DFT results

Within r²SCAN, missing O atom with 2 H atoms added, near the boundary of amorphous La2O3 on amorphous SiO2 (6.0 Å into the amorphous SiO2 from interface 1) (remark: one site in one model; a metastable level in HSE06; the passivant doesn't stay bonded at the defect; the defect moves or rebonds away from this site; its rebonding leaves an atom further out short of a bond; an unsure charge correction; the same calculation in HSE06 missed its lab check) is found to have a (+3/+2) charge transition level above the a-La2O3 VBM of 0.22 eV.
missing O atom with 2 F atoms added, near the boundary of amorphous La2O3 on amorphous HfO2 (0.5 Å into the amorphous HfO2 from interface 1) was studied in HISS (remark: one site in one model; a metastable level in HSE06; includes a wider rearrangement of the stack; involves a charge at which the stack's own anions bond to each other; its depth differs with its charge; the same calculation in HSE06 missed its lab check), where its (+2/+1) charge transition level above the a-La2O3 VBM equals 2.67 eV.